Computed values

PET-OMat-S (machine-learned potential) gives Ag3TaSSe3 (space group R3m, no. 160) a bulk modulus B0 of 21 GPa. DFT (PBEsol) predicts that the manganese iron germanide MnFeGe2 (space group P4/mmm, no. 123) has a bulk modulus B0 of 189 GPa. PET-MAD-S 1.6 (machine-learned potential) predicts that intermetallic Zr3Ir2RhGa3 (space group P-62m, no. 189) (remark: doubtful: it relaxed to a cell whose proportions differ from the given one's by over 8%) has a bulk modulus B0 of 160 GPa. PET-OMat-S (machine-learned potential) gives LiVPO (space group Pmma, no. 51) (remark: doubtful: it relaxed to a cell whose proportions differ from the given one's by over 8%) a bulk modulus B0 of 65 GPa.